First-principles data

| Formula | Method | Energy relative to the Cmmm structure [meV/atom] |
|---|---|---|
| hexagonal triuranium octoxide | MACE-MPA-0 (machine-learned potential) | -0.47 |
| CuAu-type InGaAs2 | DFT (PBEsol) | -377.4 |